Simulation summary

F adsorbed on clean Au(100), coverage 23.8 nm⁻², 1.34 nm² cell; r²SCAN+rVV10 (remark: a rebuilt layer, which a real surface needn't reach); mean Bader charge (added F bonded to 2 Au, with at least one of those over 0.6 Å above it) -0.59 e; mean F-Au bond length (added F bonded to 2 Au, with at least one of those over 0.6 Å above it) 2.148 Å
aqueous cleavage of the Si-O bond of Si(OH)2-O in the ring Si(OH)2O(SiH2O) (a cluster model of strained SiO2) by F⁻ with NH4⁺, 3 further explicit waters, etchant at 1 mol/L, its parts already together, associative path; r²SCAN-D4/SMD//B3LYP-D4 (remark: this method missed its lab check); Gibbs energy of the reactant complex relative to the separated reactants (25 °C) 0.4 kJ/mol; Gibbs energy of the first transition state relative to the separated reactants (Si-F forms, 25 °C) 13.5 kJ/mol; Gibbs energy of the intermediate relative to the separated reactants (adduct, 25 °C) -36.6 kJ/mol; Gibbs energy of the second transition state relative to the separated reactants (Si-O breaks, 25 °C) -33.1 kJ/mol; Gibbs energy of the product complex relative to the separated reactants (25 °C) -89.2 kJ/mol
aqueous conversion of [TaO(C6H8N3O2)(OH)2] (distorted octahedral, singlet, ligand bound by 1 amine N, 1 carboxyl O and 1 ring N, protonated at ring N) to [TaO(C6H8N3O2)(OH)2(H2O)] (octahedral, singlet, ligand bound by 1 amine N and 1 carboxyl O, protonated at ring N), balanced by liquid water; ligand, in any protonation state: L-histidinate; r²SCAN-D4/SMD//B3LYP-D4 with no outer waters (remark: not checked against measurements); standard Gibbs energy change at 25 °C 12.5 kJ/mol
the reaction HCHO* → HCO* + H* on Mo(110) precovered with 1.8 CH2CHCHCH2 per nm², 1.12 nm² cell; harmonic transition-state theory on RPBE//rev-vdW-DF2 (remark: the layer has a lower arrangement that the search missed); log10 of the forward rate constant in s⁻¹ (200 °C) 9.7; log10 of the forward rate constant in s⁻¹ (300 °C) 10.3; log10 of the forward rate constant in s⁻¹ (400 °C) 10.8; log10 of the backward rate constant in s⁻¹ (300 °C, per site at unit coverages) 5.5